DFT results

Task: estimate the r2SCAN result for the titanium trialuminide (101) surface [I4/mmm] (half a layer of Al termination above Al, Al, Ti, Al, Al, Al and Ti).
Answer: outward relaxation of surface Al atoms relative to the slab center 0.07 Å

Q: What does r2SCAN give for the PSTh (001) surface [P4/nmm] (S termination above Th)?
A: The outward relaxation of surface S atoms relative to the slab center is 0.06 Å.

Q: What does r2SCAN+rVV10 give for the (001) surface of C9H11Cu2N15 [P-1] (ending in HN over N)?
A: The outward relaxation of surface H atoms relative to the slab center is -0.07 Å and the outward relaxation of surface N atoms relative to the slab center is -0.28 Å.

Task: estimate the r2SCAN result for the (100) surface of EuPt4In [F-43m] (ending in half a plane of In over 2 Pt).
Answer: outward relaxation of surface In atoms relative to the slab center -0.25 Å

Task: estimate the r2SCAN result for a Be₃ZnKF₉(112̄0) slab [P6̄c2, #188] (outermost layer F, subsurface a half layer of Be₂F₄, F, Be and 4 F).
Answer: outward relaxation of surface F atoms relative to the slab center 0.75 Å

Q: What does r2SCAN+rVV10 give for the Ag$_{2}$GeHgS$_{2}$Te$_{2}$ (100) surface [C2] (Ag termination above Te)?
A: The outward relaxation of surface Ag atoms relative to the slab center is -1.17 Å.

Q: What does r2SCAN give for the (311) surface of spinel MgIn2O4 [Fd-3m] (ending in half a plane of In over 3 O)?
A: The outward relaxation of surface In atoms relative to the slab center is -0.19 Å.

Q: What does r2SCAN give for the (31-1) surface of BaC2 [C2/c] (ending in BaC2 over BaC2)?
A: The outward relaxation of surface Ba atoms relative to the slab center is -0.11 Å.

Q: What does r2SCAN give for the Co$_{5}$GaY$_{5}$ (011) surface [Cmcm] (Y termination above YCo$_{2}$)?
A: The outward relaxation of surface Y atoms relative to the slab center is -0.12 Å.

Task: estimate the r2SCAN result for the (10-1) surface of Ba2Cu2ThS5 [C2/m] (ending in half a plane of Cu over S and S).
Answer: outward relaxation of surface Cu atoms relative to the slab center -0.34 Å

Q: What does r2SCAN give for the Ca$_{2}$CuPd (100) surface [P2$_{1}$/m] (2 Ca termination above PdCu)?
A: The outward relaxation of surface Ca atoms relative to the slab center is -0.02 Å.

Q: What does r2SCAN give for the Al$_{2}$B$_{3}$HO$_{8}$ (100) surface [Pnma] (H (out of O$_{3}$H) termination above O, 2 Al, 2 O, 3 O (out of O$_{3}$H) and 2 O)?
A: The outward relaxation of surface H atoms relative to the slab center is -0.34 Å.

Task: estimate the r2SCAN result for the Co$_{2}$InZr$_{2}$ (201) surface [P4/mbm] (Co termination above Zr).
Answer: outward relaxation of surface Co atoms relative to the slab center -0.16 Å

Task: estimate the r2SCAN+rVV10 result for the Bi$_{5}$La$_{3}$Ti (10$\bar{1}$0) surface [P6$_{3}$/mcm] (La termination above Bi).
Answer: outward relaxation of surface La atoms relative to the slab center -0.28 Å

Q: What does r2SCAN+rVV10 give for the Sb$_{2}$Sr (100) surface [P2$_{1}$/m] (Sr termination above Sb)?
A: The outward relaxation of surface Sr atoms relative to the slab center is -0.37 Å.

Task: estimate the r2SCAN result for the thallium pyrovanadate (10$\bar{1}$0) surface [P$\bar{3}$m1] (2 Tl termination above O).
Answer: outward relaxation of surface Tl atoms relative to the slab center -0.20 Å

Task: estimate the r2SCAN result for the (01-15) surface of LaInPO [R-3m] (ending in O over In).
Answer: outward relaxation of surface O atoms relative to the slab center -0.24 Å

Task: estimate the r2SCAN result for the (101) face of velikite (Cu$_{2}$HgS$_{4}$Sn) (half a layer of Hg termination above S).
Answer: outward relaxation of surface Hg atoms relative to the slab center -0.96 Å

Task: estimate the r2SCAN result for the ErNaSe$_{2}$ (0001) surface [R$\bar{3}$m] (half a layer of Na termination above Se).
Answer: outward relaxation of surface Na atoms relative to the slab center -0.47 Å

Q: What does r2SCAN give for the MnSi$_{2}$Ti (010) surface [Pbam] (half a layer of Mn termination above 2 Ti)?
A: The outward relaxation of surface Mn atoms relative to the slab center is 0.06 Å.

Q: What does r2SCAN give for the rock-salt indium monoselenide (100) surface (InSe termination above InSe)?
A: The outward relaxation of surface In atoms relative to the slab center is 0.00 Å and the outward relaxation of surface Se atoms relative to the slab center is 0.10 Å.

Q: What does r2SCAN give for the Ni$_{7}$Si$_{8}$ (100) surface [P2/m] (half a layer of Ni termination above Ni and Si)?
A: The outward relaxation of surface Ni atoms relative to the slab center is -0.15 Å.

Task: estimate the r2SCAN+rVV10 result for the (100) surface of LaAgSb2 [P4/nmm] (ending in LaAgSb2 over LaAgSb2).
Answer: outward relaxation of surface La atoms relative to the slab center -0.21 Å and outward relaxation of surface Ag atoms relative to the slab center -0.39 Å

Task: estimate the r2SCAN+U result for the spinel MnO$_{4}$Rh$_{2}$ (100) surface (half a layer of Mn termination above 2 O).
Answer: outward relaxation of surface Mn atoms relative to the slab center -1.25 Å